First-principles data

| compound | space group | case | functional | remark | result |
|---|---|---|---|---|---|
| 4H-silicon carbide | P63mc, #186 | vanadium at the Si position complexed with Sc at the Si position, both on k sites of Si, spin moment 0 μB in charge state 0 and 1 μB in charge state -1, metastable in charge state 0 | HSE06 hybrid DFT | - | configuration coordinate displacement ΔQ for the 0/-1 transition 0.60 amu^½ Å; largest atom displacement on changing charge state, 0/-1 0.07 angstrom |
| InGaZnO4 in the amorphous state | - | reaction Zn-O + H2 → Zn-H + H-O of one molecule with one Zn-O bond, at one 1.99 Å bond picked for a low product, with the attacked Zn bonded to 4 O, and the leaving O to 1 Ga, 1 Zn and 1 In at angles of 100° and 116° to the bond | r2SCAN+rVV10 | a learned potential made the glass; other bonds change too; includes a lasting rearrangement of the glass | zero-point energy correction to the pre-reaction complex energy (relative to the free gas and the empty glass) 0.16 eV |